Simulation summary

Calculations on Ba₂TaNbO₆ (space group Fm3̄m, No. 225) with SevenNet-l3i5 (machine-learned potential) yield an average volume per atom of 14.3 Å3/atom.
With r2SCAN+D3(BJ)-ATM+SOC, we obtain for the (111) surface plane of Y₆In₂C (space group Fm3̄m, No. 225) (5.6 Å film) an electron work function of 3.69 eV.
With PBEsol, we obtain for Sn substituting for Al in Sr4Al6O12S (space group I-43m) (1 in 12) (remark: doubtful: the moment doesn't fit the electron count, so bands are partly filled on this k-mesh) a total magnetization of the cell of 0.750 μ_B and a max. atomic spin moment m_s of 0.092 μ_B.
Calculations on vanadium at the Nb position (next to 2 Mo, 4 Nb and 8 Ti) in Ti₅Nb₅Mo₂ (space group C2/m, No. 12) (6.67% V) with r²SCAN yield a cell length a of 9.651 Å, a lattice parameter b of 4.608 Å, a lattice parameter c of 9.823 Å, a ⟨d⟩ from the doped site to its 14 NNs of 2.974 Å and a ΔV_atom/V_atom of -0.802 %.
With HSE06, we obtain for the (001) surface plane of cobalt(II) tellurite (CoTeO₃) (space group Pnma, No. 62) (10.5 Å film) (remark: not the ground state) a mean nearest-neighbor separation of 1.904 Å, a distance between the top and bottom atomic planes of the slab of 10.23 Å and a shortest nearest-neighbor distance of 1.872 Å.
Calculations on AgTlRhF₆ (space group P312, No. 149) with r²SCAN yield a cell length a of 5.901 Å and a lattice parameter c of 5.329 Å.
Calculations on Br at the Te position in silver indium ditelluride (AgInTe₂) (space group I4̄2d, No. 122) (1 in 16) with r²SCAN yield a calculated largest spacing between adjacent energy levels near the Fermi level of 0.468 eV and a calculated energy gap between occupied and unoccupied states of 0.000 eV. Measurements on undoped AgInTe2 (chalcopyrite, I-42d) find a band gap of 0.96 eV.
With r²SCAN, we obtain for a neutral Ge-on-Sc antisite in La₃Sc₂Ge₃ (space group P6₃/mcm, No. 193) (32-atom cell, from the pure elements) an E_f of 0.15 eV.
Calculations on FePt2Mn (space group Cmmm) with HSE06 yield an average volume per atom of 14.9 Å3/atom.
Calculations on S at the O position in GeCu₂O₄ (space group C2/c, No. 15) (1 in 16) with LDA (remark: doubtful: it includes the strain energy of another functional's geometry) yield a ΔE_sub of 2.33 eV.
With HSE06, we obtain for L12 VCo₃ a density of states N(E) averaged over approximately E_F ± 0.4 eV of 0.359 states/eV per atom.
With LDA, we obtain for a neutral In-on-Zn antisite in CaZnIn (space group P31m, No. 157) (27-atom cell, from the pure elements) (remark: doubtful: it includes the strain energy of another functional's geometry) an E_f of -0.75 eV.
With HSEsol, we obtain for the (010) surface of K2BeO2 (space group P21/c) (5.7 Å film) a calculated E_gap of 2.93 eV.
With PBEsol, we obtain for Ca₄RuO₆ (space group R3̄c, No. 167) a net magnetic moment μ of 0.18 Bohr magnetons per atom.
With PBEsol+SOC, we obtain for the (110) surface plane of Rb₂VF₂Cl₄ (space group C2/m, No. 12) (5.6 Å film) (remark: doubtful: it includes the strain energy of another functional's geometry) a surface energy σ of 0.07 J/m2.
Calculations on the (010) surface plane of In₂Al₃PAs₄ (space group Cm, No. 8) (8.2 Å film) with PBEsol yield a surface energy σ of 0.71 J/m2.